DFT results

[HISS] Cl_O defect in amorphous InGaZnO4 with a low mass density of 5.24 g cm⁻³, O site, pre-defect bonds 1.99/2.00 Å to Zn and 2.05/2.16 Å to In, EF = EC, vs. ½Cl2 and ½O2 (remark: a learned potential made the glass; not checked against measurements; one site in one model; the ion has left its site, so it's more like an interstitial near a neutral vacancy): defect formation energy, q = -1 = 2.65 eV
[r2SCAN+rVV10] alpha-cristobalite SiO2 (101) surface, single silanol coverage 4.9 /nm², reaction O-H* + GaMe3 → O-GaMe2* + CH4 (first ligand exchange), cell cross-section 1.63 nm² parallel to the surface: new Ga-O bond length in the product = 1.83 Å